Simulation summary

At the SevenNet-0 (machine-learned potential) level, tetragonal HfZrO4 (I4_1/a, No. 88) shows a mixing enthalpy with respect to P42/nmc HfO2 and P42/nmc ZrO2 of -1.414 meV per atom.